According to PBEsol, the (001) surface plane of niobium ruthenium phosphide (NbRuP) (Pnma) (10.7 Å film) has an electron work function of 4.05 eV. At the MACE-MPA-0 (machine-learned potential) level, Ta on the Mg site in double perovskite MgLa2GeO6 (1 in 4) shows a substitutional energy of 3.20 eV.